Calculated properties

PBE0-1/3 predicts that ZnAlPS (R3m, rhombohedral) has a calculated band-gap energy of 4.2 eV.

r²SCAN gives CaY2Pt3 (P4/mmm, tetragonal) an average volume per atom of 21 A^3/atom.

r²SCAN+D3(BJ) predicts that Ti6Al2O (P-3m1, trigonal) has an average volume per atom of 15 A^3/atom.

r²SCAN gives Pd5Zn (Cmmm, orthorhombic) (remark: without LO-TO splitting) a maximum zone-center phonon frequency (no LO-TO splitting) of 216 cm-1.

PET-OMat-S (machine-learned potential) predicts that Ga2AsP (P-4m2) (4 + 4 superlattice) has an average volume per atom of 22 A^3/atom.

GGA-PBEsol predicts that CdZn4S2Se3 (R3m) has a C13 of 41.79 GPa, a C33 of 120.7 GPa, a C44 of 22.61 GPa, a ν (Hill average) of 0.323, a longitudinal wave speed cL in a polycrystal of 4.481 km/s and a polycrystalline transverse sound velocity of 2.290 km/s.

GGA-PBEsol predicts that MgGeP2 (I-42d) has a G_VRH of 30.32 GPa, a modulus of elasticity (Hill average) of 79.30 GPa, a C11 of 106.1 GPa, a C12 of 51.41 GPa, a C13 of 57.68 GPa and a C33 of 78.53 GPa.

BEEF-vdW gives GeSO (Cm) an enthalpy of formation of -0.8 eV atom⁻¹.

r²SCAN gives ReNi5 (Cmmm, orthorhombic) an average volume per atom of 11 A^3/atom.

GGA-PBEsol predicts that ZrAuCu (I4mm, tetragonal) has a C13 of 132.2 GPa, a C33 of 245.6 GPa, a C44 of 59.56 GPa, a directionally averaged bare plasma frequency of 2.211 eV, an in-plane Drude plasma frequency of 2.444 eV and a c-axis Drude plasma frequency of 1.650 eV.

mTASK gives LaMnSbO6 (P312, trigonal) ((10-10) in-plane biaxial strain of -2%) a largest local magnetic moment (spin contribution) of 3.135 μ_B.

MACE-MPA-0 (machine-learned potential) gives delafossite ScCuO2 (R-3m) (+1.5% biaxial strain in the (11-20) plane, other dimensions held) (remark: without LO-TO splitting) a maximum zone-center phonon frequency (no LO-TO splitting) of 613 cm-1.

LDA gives Pb2Bi2STe4 (R3m, rhombohedral) an average volume per atom of 32 A^3/atom.

HSE06 predicts that BN (F-43m) (+1.5% shear strain between [110] and [001]) has an average nearest-neighbor distance of 1.547 Å, a distance from nitrogen to the closest atom in its first coordination shell of 1.547 Å and a longest N–X distance (X = first-shell neighbor) of 1.567 Å.

WC gives NaGeP (P3m1, trigonal) a hole effective mass mh* harmonically averaged over directions of 0.443 m₀.

HSE06 predicts that Ag4SnIn (P4/mmm, tetragonal) has a bulk modulus of 74 GPa.

LDA predicts that Nowotny–Juza LiZnAs has an average volume per atom of 16 A^3/atom.

r²SCAN gives LuTaP2 (P6_3/mmc, hexagonal) a density of 9.677 g/cm³, an average nearest-neighbor distance of 2.584 Å, a lattice parameter a of 3.625 Å, a c-axis length of 12.60 Å and a ⟨d⟩ from the P site to its 6 NNs of 2.621 Å.

HSE06 gives CuSn2 (R-3m, rhombohedral) (cell parameters taken from AuSn2) a calculated band-gap energy of 0.0 eV.

vdW-DF3-opt1 gives Ba2ScAgO4 (P4/mmm, tetragonal) a frequency of the lowest Γ-point optical mode (negative values denote imaginary frequencies) of 81.53 cm-1.

In the lab, NaCN (Fm-3m) shows a refractive index of 1.45 (at 590 nm). r²SCAN+D4 gives NaCN (Pnma, orthorhombic) a ⟨ε∞⟩ of 1.661 and a static refractive index n(0) averaged over directions of 1.289.

r²SCAN gives Rb2AsBr5 (I4mm, tetragonal) an electron band mass of 0.67 m₀.

MACE-MPA-0+D3(BJ) (machine-learned potential) predicts that BaPbI (R-3m) (+3% uniaxial strain along [11-20], other dimensions held) has a strain energy of 3.431 meV per atom and a uniaxial stress (tension positive) of 0.839 GPa.

LDA gives AgTaPt2 (Pmm2, orthorhombic) a density of states within about 0.2 eV of the Fermi energy of 0.590 states/eV per atom and a ⟨vF⟩ of 5.116 10⁵ m/s.

r²SCAN predicts that ordered Ga0.8Al0.2As0.2Sb0.8 (R3m, rhombohedral) (remark: without LO-TO splitting) has a maximum zone-center phonon frequency (no LO-TO splitting) of 329 cm-1.

GGA-PBEsol predicts that ordered InP0.4As0.2Sb0.4 (I-4m2, tetragonal) has an average volume per atom of 29 A^3/atom.

rVV10 predicts that N4S5 (P2_1, monoclinic) (remark: without LO-TO splitting) has a maximum zone-center phonon frequency (no LO-TO splitting) of 1416 cm-1.

PET-MAD-S 1.6 (machine-learned potential) gives In2GaAsSb2 (P-4m2) (at 4 GPa) an average volume per atom of 29 A^3/atom.

r²SCAN gives Cu2CdSiS3Se (Cm, monoclinic) a lattice parameter a of 7.821 Å, a lattice parameter b of 7.806 Å, a c-axis length of 6.473 Å, a density of 4.627 g/cm³, an average nearest-neighbor distance of 2.253 Å and a lattice angle β of the conventional cell of 126.5 deg.

AM05 predicts that SrAg2SiS4 (I222, orthorhombic) has a calculated direct band gap of 1.179 eV.

r²SCAN+rVV10 predicts that AgHSe (Aem2, orthorhombic) ((100) in-plane biaxial strain of +2%) has a calculated band-gap energy of 1.4 eV.

HISS predicts that LiGaSSe (R3m, rhombohedral) has a calculated band-gap energy of 0.5 eV.